Calculated properties

We ran r2SCAN on Mg at the Ir position in L12 Ir3Nb (1 out of 24) and found that its density of states within about 0.4 eV of the Fermi level is 0.404 states/eV per atom. We ran LDA on a (010)-oriented surface of orthorhombic Al3AgTi2 (space group Cmmm, no. 65) (6.2 Å thick layer) (remark: doubtful: it includes the strain energy of another functional's geometry) and found that its surface energy is 2.1 J/m². When Al at the Ni position (site 2 of 3) in tetragonal Ni5Pt2Fe3 (space group P4/mmm, no. 123) (doped with 20% aluminum) is calculated with LDA, the density of states within about 0.4 eV of the Fermi level is 1.016 states/eV per atom, the spin polarisation near the Fermi level is -41.75 %, the net spin moment of the cell is 10.09 μB and the largest spin moment on one atom is 2.642 μB. We ran HSE06 on a (010)-oriented surface of double perovskite IrCeSr2O6 (8.8 Å thick layer) and found that its largest spin moment on one atom is 0.503 μB. We ran PBEsol on triclinic Fe5Mn2 (space group P-1, no. 2) and found that its net magnetic moment is 1.7 μB per atom. We ran HSE06 on Zn substituting for Ga in La2InGa (space group P4/mmm) (1 in 8) and found that its density of states within about 0.4 eV of the Fermi level is 0.452 states/eV per atom. We ran N12 on Hf3TaMn2Au18 (space group I4mm) and found that its net magnetic moment is 0.3 μB per atom. We ran vdW-DF-C09 on monoclinic ZnSnGe2O6 (space group C2/c, no. 15) (remark: doubtful: it includes the strain energy of another functional's geometry) and found that its formation energy is -1.5 eV per atom. We ran SCAN+rVV10 on Sr3HfFeRuO9 (space group P3m1) and found that its density of states within about 0.4 eV of the Fermi level is 0.194 states/eV per atom, its spin polarisation near the Fermi level is 14.85 % and its largest spin moment on one atom is 3.918 μB. We ran mBEEF on Cu at the Al position (11-fold site) in δ-Al3Pd2 (doped with 5.56% copper) and found that its density of states within about 0.4 eV of the Fermi level is 0.268 states/eV per atom. When Co2NiPd11Sb2 (space group I4/mmm) is calculated with PBEsol+DMFT, the largest lasting moment of a d shell in the paramagnet is 1.899 μB and the largest instantaneous moment of a d shell is 1.998 μB. We ran r2SCAN on monoclinic K16BC15 (space group P2, no. 3) and found that its largest spin moment on one atom is 0.166 μB.